Simulation summary

## tetragonal ordered KCl0.5Br0.5 (space group #123), cell parameters taken from Tl2ClBr
DFT (PBE) results
computed smallest direct gap: 4.124 eV

## rocksalt zinc oxide, biaxial ε∥ = -1%, (001) plane
hybrid DFT (HSE06) results
remark: doubtful: it includes the strain energy of another functional's geometry
energy relative to the unstrained cell: 1.638 meV/atom

## trigonal CaMg2Sb2 (space group #164), biaxial ε∥ = -1.2%, (10-10) plane
DFT (LDA) results
energy relative to the unstrained cell: 2.218 meV/atom
mean in-plane stress, positive in tension: -1.124 GPa

## monoclinic nickel phosphorus trisulfide (space group #12), ε_[100] = +1%, uniaxial
PBE+D3(BJ) results
remark: not the ground state
longest distance from S to its first shell of neighbours: 2.056 Å
mean transverse strain: -0.231 %

## WC-type vanadium carbide, +2% (0001) biaxial strain, out-of-plane dimension fixed
WC results
lowest optical phonon at the zone centre (negative if imaginary): 480.5 cm⁻¹

## rhombohedral ordered Ge0.2Si0.8C (space group #160), biaxial ε∥ = +1.5%, (0001) plane
DFT (PBE) results
lattice constant a: 3.172 Å
lattice constant c: 38.30 Å
density: 3.658 g/cm³
mean distance to the nearest neighbour: 1.911 Å
shortest distance from Ge to its first shell of neighbours: 1.960 Å
longest distance from Ge to its first shell of neighbours: 2.006 Å

## Bi2FeAlO6 (space group R3), +2% biaxial strain in the (0001) plane
mBJ results
remark: not the ground state
largest spin moment on one atom: 4.122 μB

## monoclinic PdPtNi2Si4 (space group #6)
PET-OMat-S (machine-learned potential) results
volume: 14 Å³ per atom

## monoclinic SnSi5 (space group #11), biaxial ε∥ = +2%, (001) plane
DFT (r2SCAN) results
hole mass (harmonic mean over directions): 0.229 m_e
energy relative to the unstrained cell: 10.32 meV/atom
mean in-plane stress, positive in tension: 3.614 GPa

## orthorhombic Mn4InAlB4 (space group #65), alternating spin-up and spin-down (100) planes
DFT (PBEsol) results
net magnetic moment: 0.0 μB per atom

## Sn4GeSiO8 (space group P3m1)
RPBE results
remark: doubtful
mean electron effective mass: 0.57 electron masses

## hexagonal ZrWS4 (space group #187), biaxial ε∥ = +1%, (0001) plane
PBE+D3(BJ) results
strain normal to the (0001) plane: -0.297 %